| Formula | Space group | Theory | Powder d_eff [pm/V] | Maximum second-order NLO coefficient d for co-polarized fundamental and SH waves [pm/V] | Miller coefficient [pm/V] |
|---|---|---|---|---|---|
| LaWBO6 | P21 | r2SCAN | 1.07 | 1.72 | 0.050 |